Calculated properties

[HSE06] Tl2HgSnTe4 (I-42m), (100) surface, 8.4 Å film: calculated direct gap E_g,dir = 1.667 eV
[rev-vdW-DF2] AuAlS₂ (gold aluminum sulfide) (#15): m_h* (harmonic average over directions) = 0.446 m_0
[optB88-vdW] C1 La1 O1 (#12): mean atomic volume = 17 A^3/atom
[r2SCAN] YAuSi (yttrium gold silicide) (#189): near-Fermi-level density of states (DOS, window half-width ≈ 0.2 eV) = 0.163 states/eV per atom
[HSE06+D3(BJ)] In₂Te₅ (indium telluride) (#1), substitutional carbon impurity at the indium site (C_In) (site 2 of 2), 1-in-8 replacement (remark: doubtful): net magnetic moment of the simulation cell (spin only) = 0.000 μB, largest local magnetic moment (spin contribution) = 0.000 μB
[HSE06] RbTiSe₂ (rubidium titanium selenide) (#15), (001) slab, thickness t = 11.0 Å: largest local magnetic moment (spin contribution) = 0.895 μB
[HSE06] intermetallic MgFeIr₂ (#225) (remark: doubtful: it includes the strain energy of another functional's geometry): enthalpy of formation = -0.4 eV/atom
[N12-SX] ordered Ge₀.₅Si₀.₅O₂ (#109), neutral oxygen vacancy (V_O) (next to 2 Ge and 1 Si), cell size N_atoms = 48: calculated widest gap in the density of states around E_F = 4.564 eV, calculated ε(lowest unoccupied) − ε(highest occupied) = 4.564 eV
[r2SCAN] PdAgO2 (C2/m), (100) surface, 17.2 Å film: electron affinity (EA) = 3.9 eV
[r2SCAN] MgTiO₃ (magnesium titanium oxide) (#2), (100) slab, thickness t = 5.0 Å: calculated bandgap energy = 4.1 eV [measured: bulk MgTiO3 (R-3): band gap = 3.7 eV (298 K)]
[HSE06] Hg3 Mg1 Se1 Te3(112̄0) surface (#160), thickness t = 4.5 Å: calculated bandgap energy = 2.2 eV
[HSEsol] Sr3RhN3 (P63/m), neutral N vacancy, 28-atom cell: near-Fermi-level density of states (DOS, window half-width ≈ 0.4 eV) = 0.270 states/eV per atom